Formula  Symmetry  System  Functional  Remark  Hole effective mass m_h* harmonically averaged over directions [m_e]
Zn2HfSnN4  Pc  under uniaxial strain of +0.75% in the [010] direction  PBE  doubtful  1.453